DFT results

At the r²SCAN+rVV10 level, the reaction MoOF3* + H2 → MoHOF2* + HF on amorphous Al2O3 with 7.2 OH per nm², carrying the product of O-H* + MoOF4 → O-MoOF3* + HF (1.11 nm² cell) (remark: one patch of a glass that a learned potential made; the slab has a lower form) shows a Bader charge of the reacting Mo atom at the transition state of 2.81 e and a Bader charge of the reacting F atom at the transition state of -0.72 e.
According to r²SCAN+rVV10, the reaction MoCl5 → MoCl4* + Cl* at a full inhibitor layer of (dimethylamino)dimethyl(3,3,3-trifluoropropyl)silane (bound by SiMe2(C2H4CF3)(NMe2) → SiC6H13NF3* + CH3*; 1.3 per nm²), less one molecule per cell, on W(110) (clean surface) (slab cell with a surface area of 1.48 nm²) (remark: an unconfirmed saddle) has a Bader charge of the reacting Mo atom at the transition state of 1.31 e and a Bader charge of the reacting Cl atom at the transition state of -0.60 e.
At the r²SCAN+rVV10 level, the reaction O-H* + MoCl5 → O-MoCl4* + HCl at a full inhibitor layer of (dimethylamino)dimethyl(3,3,3-trifluoropropyl)silane (bound by SiMe2(C2H4CF3)(NMe2) + H* → SiC5H10F3* + C2H7N; 2.1 per nm²) on a-SiO₂ with a surface OH coverage of 4.1 per nm² (slab cell with a surface area of 1.45 nm²) (remark: an unconfirmed saddle; one patch of a glass that a learned potential made; the slab has a lower form) shows a Bader charge of the reacting Mo atom at the transition state of 2.22 e and a Bader charge of the reacting Cl atom at the transition state of -0.48 e.
According to r²SCAN+rVV10, the reaction Mo(NtBu)2(NMe2)* + H2 → MoH(NtBu)(NHtBu)(NMe2)* on Cu2O(100) with 5.6 bridging OH per nm² (a model of copper's native oxide), carrying the product of O-H* + Mo(NtBu)2(NMe2)2 → O-Mo(NtBu)2(NMe2)* + HNMe2 (slab cell with a surface area of 1.43 nm²) has a Bader charge of the reacting Mo atom at the transition state of 2.27 e and a Bader charge of the reacting N atom at the transition state of -1.14 e.
At the r²SCAN+rVV10 level, the reaction MoOCl3* + H2 → MoHCl3(OH)* on amorphous MoO3 with 4.1 OH per nm² (a model of molybdenum's native oxide), carrying the product of MoOCl4 → MoOCl3* + Cl* (slab cell with a surface area of 1.46 nm²) (remark: one patch of a glass that a learned potential made; the precursor's own reaction is doubtful) shows a Bader charge of the reacting Mo atom at the transition state of 2.44 e and a Bader charge of the reacting O atom at the transition state of -0.78 e.
According to r²SCAN+rVV10, the reaction MoO2Cl2 → MoO2Cl* + Cl* at a full inhibitor layer of aniline (bound by aniline → C6H6N* + ½ H2; 3.3 per nm²) on Ru(10-10) (clean surface) (slab cell with a surface area of 0.92 nm²) (remark: an unconfirmed saddle; r2SCAN+rVV10's magnetism here may be an artefact; the inhibitors move aside, over an unknown barrier) has a Bader charge of the reacting Mo atom at the transition state of 2.38 e and a Bader charge of the reacting Cl atom at the transition state of -0.56 e.
At the r²SCAN+rVV10 level, the reaction MoCl5 → MoCl4* + Cl* at a full inhibitor layer of butanethiol (bound by BuSH → C4H9S* + ½ H2; 5.6 per nm²), less one molecule per cell, on bare Cu(110) (1.08 nm² cell) (remark: the inhibitors move aside, over an unknown barrier) shows a Bader charge of the reacting Mo atom at the transition state of 1.59 e and a Bader charge of the reacting Cl atom at the transition state of -0.64 e.
At the r²SCAN+rVV10 level, the reaction MoCl5 → MoCl4* + Cl* at a full inhibitor layer of aniline (bound by aniline → C6H6N* + ½ H2; 2.4 per nm²), less one molecule per cell, on Ta(110) (clean surface) (slab cell with a surface area of 1.23 nm²) shows a Bader charge of the reacting Mo atom at the transition state of 0.85 e and a Bader charge of the reacting Cl atom at the transition state of -0.68 e.